HSE06 hybrid DFT run on monoclinic Ti3VZnAlC2 (space group Cm, no. 8) (remark: doubtful: it includes the strain energy of another functional's geometry) finished: ΔHf = -0.71 eV/atom
r2SCAN+rVV10 run on rhombohedral V3Ru2Fe2 (space group R-3m, no. 166) (remark: doubtful) finished: cell volume per atom = 12.8 Å3/atom
r2SCAN meta-GGA run on Hf2TiN (space group Immm), (010) surface, 4.1 Å film finished: electronic density of states near the Fermi level (within about 0.2 eV) = 0.545 states/eV per atom
MS-B86bl run on rhombohedral Ta3V3RhNi (space group R3, no. 146) finished: calculated band gap = 0.00 eV
rSCAN run on rhombohedral Zr3O (space group R-3c, no. 167), Se_O, 1 of 8 replaced finished: electronic density of states near the Fermi level (within about 0.4 eV) = 0.594 states/eV per atom
r2SCAN meta-GGA run on MAX-phase V2GaC, Mo_V, 1 of 16 replaced finished: a = 2.928 angstrom, c-axis lattice parameter = 12.79 angstrom, average nearest-neighbor distance at the 3-coordinate dopant site = 2.090 angstrom, lattice volume change on a per-atom basis = 0.837 %
MS1 run on AlB2-type MnB2 (space group P6/mmm), Mg substituting for Mn, 1 in 8 finished: electronic density of states near the Fermi level (within about 0.4 eV) = 0.177 states/eV per atom, spin polarization near the Fermi level = -5.37 %, M_tot per cell = 4.318 μ_B, maximum atom-resolved spin moment = 3.260 μ_B
BEEF-vdW run on wurtzite gallium monoarsenide (space group P6_3mc, no. 186), Bi_Ga, 1 of 18 replaced (remark: doubtful: it includes the strain energy of another functional's geometry) finished: substitution energy = 1.93 eV